According to DFT-HSE06, a (001) slab of WCr [Imma] (8.5 Å thin film) has a density of states within about 0.2 eV of the Fermi level of 0.612 states/eV per atom.